First-principles data

tetragonal Tl9GdSe6 [I4/m] / r2SCAN+rVV10 / zz component of the Gd electric-field-gradient tensor in its principal axis system: -6.91 ×10²¹ V/m² / EFG asymmetry (Gd): 0.00 / abs(C_Q) for Gd: 212 MHz / highest Gd NQR frequency: 106 MHz
monoclinic KHfSe2F [P21/m] / r2SCAN+rVV10 / ΔE(VB1–VB2): 0.20 eV
rhombohedral FrYTe2 [R-3m] / r2SCAN+rVV10 shifted to the HSE06 gap / calculated blueshift of the absorption onset from the bandgap: 0.76 eV / E_onset (direct absorption, α = 10/μm): 2.85 eV / direct-transition absorption coefficient α(589 nm): 0.00 per μm / theoretical maximum power conversion efficiency of a 0.5 μm thick solar cell from direct absorption: 6.2 %
rhombohedral LaScS2 [R-3m] / DFT (r2SCAN) / E_F-referenced center of mass of the occupied S 3p partial DOS: -5.02 eV
monoclinic PaVCl6 [C2/m] / r2SCAN+U+rVV10 / enthalpy of formation: -1.94 eV per atom
tetragonal LaIr2Sn2 [I4/mmm] / DFT (r2SCAN) / La 5d contribution to N(E_F) in states per eV per La atom: 0.66 / La 4f contribution to N(E_F) in states per eV per La atom: 0.11 / Ir 5d contribution to N(E_F) in states per eV per Ir atom: 0.80 / Sn 5s contribution to N(E_F) in states per eV per Sn atom: 0.044 / Sn 5p contribution to N(E_F) in states per eV per Sn atom: 0.32
Ca2Cu7In12 [P-3] / DFT (r2SCAN) / nearest-neighbour bond length d(Cu–In): 2.64 angstrom / nearest-neighbour bond length d(Ca–Cu): 3.30 angstrom
Ca3Pd6Bi5 [Immm] / DFT (r2SCAN) / imaginary part of the dielectric constant due to interband transitions at 3 eV: 11 / imaginary part of the dielectric constant due to interband transitions at 5 eV: 6.7